Calculated properties

r2SCAN + SOC predicts that orthorhombic Ti$_5$NbFe$_6$ (space group Immm, orthorhombic) has a Nb orbital moment for magnetization along the b axis of -0.014 Bohr magnetons and an orbital contribution to the Nb magnetic moment with spins oriented along the c axis of -0.014 Bohr magnetons.